Calculations on the band of the antisymmetric C-H stretch of CH3 bonded to Si (4 modes per cell) at the reacting site before the step O-H* + SiMe3(NMe2) → O-SiMe3* + HNMe2 on α-cristobalite SiO2(101) with 2.4 OSiMe3 and 2.4 OH per nm² (1.6 nm² cell) with PBEsol (remark: one of several forms of this termination) yield a bond length averaged over the stretching bonds of 1.103 angstrom.
With r2SCAN+rVV10, we obtain for the band of the Si-H stretch of SiH bonded to three Si (4 modes per cell) at the reacting site before the step Si-H* + Hf(OMe)4 → Si-Hf(OMe)3* + MeOH on H-terminated Si(100)-(2×1) (one H per dimer atom) (simulation cell of 1.2 nm²) a bond length averaged over the stretching bonds of 1.493 angstrom and a longitudinal Cartesian force constant between the bonded atoms of 16.1 eV/Å².